Calculated properties

Formula  Case  Method  Remark  N 1s BE (vs. E$_{vac}$ of the adsorbate-free surface, one-point calibration to experiment) [eV]  N 1s relative binding energy (substrate line set to zero) [eV]
clean (0001) surface of β-Si$_3$N$_4$  surface N atom (bonded to 2 Si, and to Ti of the adsorbate; 0.2 Å below the adsorbate-free surface's top heavy atom) beside intact adsorbed Ti(OiPr)4, coverage 0.67 × 10¹⁴ cm⁻²  HSE06 ΔSCF on r2SCAN+rVV10 geometries  its lab check passed, but had no case like this; the surface is metastable, as it has a lower form  402.54  -0.12